Task: estimate the r²SCAN result for Fd-3m Si with [N_Si] = 1.5×10²¹ cm⁻³ (3.12% of lattice sites) (neutral dopant in a 3m configuration, repeated periodically, cell clamped at the dopant-free r2SCAN lattice, SO coupling ignored) (remark: not checked against measurements; another form is close in energy, and other methods may prefer it).
Answer: calculated average majority-spin in-gap impurity band energy relative to the VBM 0.10 eV, calculated in-gap impurity band minimum above the VBM (majority spin) -0.09 eV, calculated upper edge of the majority-spin impurity band in the gap, measured from the valence band maximum 0.23 eV, fractional occupation of the majority-spin impurity band in the band gap 100 %, degree of localisation on N of the majority-spin impurity band in the gap 13 % and percentage of the dopant-induced majority-spin band in the gap residing on the atoms next to nitrogen 37 %

Q: What does TASK on r2SCAN geometries give for SnO2 (P42/mnm) with W on 4.17% of the Sn sites (1.1×10²¹ cm⁻³) (periodic array of neutral dopants, at the undoped r2SCAN lattice, no spin-orbit coupling) (remark: not checked against measurements; dopant states pin the Fermi level, so the carrier count is an estimate)?
A: The calculated average majority-spin in-gap impurity band energy relative to the VBM is 2.17 eV, the calculated in-gap impurity band minimum above the VBM (majority spin) is 2.16 eV, the calculated upper edge of the majority-spin impurity band in the gap, measured from the valence band maximum is 2.17 eV, the fractional occupation of the majority-spin impurity band in the band gap is 100 %, the degree of localisation on W of the majority-spin impurity band in the gap is 72 % and the percentage of the dopant-induced majority-spin band in the gap residing on the atoms next to tungsten is 8 %.

Q: What does LAK on r2SCAN geometries give for SiGe:N (F-43m, N_N = 2.2×10²⁰ cm⁻³, 0.926% of Si sites) (non-SOC calculation, ordered alloy host at its undoped r2SCAN lattice constants, periodic neutral impurity array) (remark: not checked against measurements)?
A: The calculated average majority-spin in-gap impurity band energy relative to the VBM is 0.51 eV, the calculated in-gap impurity band minimum above the VBM (majority spin) is 0.36 eV, the calculated upper edge of the majority-spin impurity band in the gap, measured from the valence band maximum is 0.55 eV, the fractional occupation of the majority-spin impurity band in the band gap is 99 %, the degree of localisation on N of the majority-spin impurity band in the gap is 13 % and the percentage of the dopant-induced majority-spin band in the gap residing on the atoms next to nitrogen is 38 %.

Task: estimate the r²SCAN result for SnO₂ (P42/mnm) with a substitutional bismuth concentration of 1.1×10²¹ cm⁻³ (4.17% of the tin positions) (neutral dopants on a regular lattice, r2SCAN cell of the dopant-free crystal, SOC off) (remark: not checked against measurements; its carriers are neither clearly free nor bound).
Answer: calculated average majority-spin in-gap impurity band energy relative to the VBM 1.41 eV, calculated in-gap impurity band minimum above the VBM (majority spin) 1.00 eV, calculated upper edge of the majority-spin impurity band in the gap, measured from the valence band maximum 1.51 eV, fractional occupation of the majority-spin impurity band in the band gap 94 %, degree of localisation on Bi of the majority-spin impurity band in the gap 30 % and percentage of the dopant-induced majority-spin band in the gap residing on the atoms next to bismuth 47 %

Task: estimate the r²SCAN result for GaN (P63mc) with Ge on 1.39% of the N sites (6.1×10²⁰ cm⁻³) (periodic array of neutral dopants, at the undoped r2SCAN lattice, no spin-orbit coupling) (remark: not checked against measurements).
Answer: calculated average majority-spin in-gap impurity band energy relative to the VBM 0.74 eV, calculated in-gap impurity band minimum above the VBM (majority spin) 0.64 eV, calculated upper edge of the majority-spin impurity band in the gap, measured from the valence band maximum 0.80 eV, fractional occupation of the majority-spin impurity band in the band gap 100 %, degree of localisation on Ge of the majority-spin impurity band in the gap 28 % and percentage of the dopant-induced majority-spin band in the gap residing on the atoms next to germanium 23 %

Task: estimate the LAK on r2SCAN geometries result for InP:C (F-43m, N_C = 6.1×10²⁰ cm⁻³, 3.12% of In sites) (periodic array of neutral dopants, at the undoped r2SCAN+rVV10 lattice, site symmetry 3m, no spin-orbit coupling) (remark: not checked against measurements; another form is close in energy, and other methods may prefer it).
Answer: calculated average majority-spin in-gap impurity band energy relative to the VBM 0.35 eV, calculated in-gap impurity band minimum above the VBM (majority spin) 0.30 eV, calculated upper edge of the majority-spin impurity band in the gap, measured from the valence band maximum 0.39 eV, fractional occupation of the majority-spin impurity band in the band gap 100 %, degree of localisation on C of the majority-spin impurity band in the gap 28 % and percentage of the dopant-induced majority-spin band in the gap residing on the atoms next to carbon 21 %